- InAs (Fm$\bar{3}$m), fixed InSb cell: LDA electronic density of states near the Fermi level (within about 0.2 eV) 0.725 states/eV per atom, Fermi velocity averaged over the Fermi surface 7.689 10⁵ m/s
- NbW$_7$ (P4/mmm), uniaxial strain ε = +3.6% along [110]: r2SCAN electronic density of states near the Fermi level (within about 0.2 eV) 0.351 states/eV per atom, elastic strain energy 26.09 meV/atom, uniaxial stress σ (positive in tension) 13.81 GPa
- Sc$_3$Zr$_3$MnSb$_2$ (P$\bar{6}$2m), at 1 gigapascals: vdW-DF2 electronic density of states near the Fermi level (within about 0.2 eV) 1.317 states/eV per atom
- MgLaIrGe$_2$ (I$\bar{4}$m2), +3.6% strain along [001], no Poisson relaxation: BLYP electronic density of states near the Fermi level (within about 0.2 eV) 0.556 states/eV per atom, elastic strain energy 10.44 meV/atom, uniaxial stress σ (positive in tension) 3.865 GPa
- CaLaNi$_4$Ge$_4$ (P4/mmm): HSEsol electronic density of states near the Fermi level (within about 0.2 eV) 0.463 states/eV per atom
- PdPtFe6 (P-6m2): LAK electronic density of states near the Fermi level (within about 0.2 eV) 0.721 states/eV per atom, spin polarisation near the Fermi level -65.87 %, largest local magnetic moment (spin contribution) 3.118 μ_B
- TiPd$_2$ (I4/mmm), at 20 gigapascals: LDA electronic density of states near the Fermi level (within about 0.2 eV) 0.641 states/eV per atom, Fermi velocity averaged over the Fermi surface 3.512 10⁵ m/s
- Ga$_2$AlBP$_3$Sb (P3m1), biaxially strained by +1.5% in the (0001) plane: r2SCAN electronic density of states near the Fermi level (within about 0.2 eV) 0.103 states/eV per atom, elastic strain energy 4.257 meV/atom, mean biaxial stress (tension positive) 2.377 GPa
- Ni$_3$Ge$_4$ (R$\bar{3}$m): PBEsol electronic density of states near the Fermi level (within about 0.2 eV) 0.351 states/eV per atom
- tetragonal VIr: PBEsol electronic density of states near the Fermi level (within about 0.2 eV) 1.078 states/eV per atom, Fermi velocity averaged over the Fermi surface 4.486 10⁵ m/s, G$_{VRH}$ 134.1 GPa, aggregate Young's modulus Y (VRH) 350.4 GPa, C$_{11}$ 541.0 GPa, C$_{12}$ 127.4 GPa
- ZrTa$_3$Si$_2$ (Fmm2): r2SCAN electronic density of states near the Fermi level (within about 0.2 eV) 0.554 states/eV per atom
- NiGeSe2 (P4/nmm): r2SCAN+rVV10 electronic density of states near the Fermi level (within about 0.2 eV) 0.319 states/eV per atom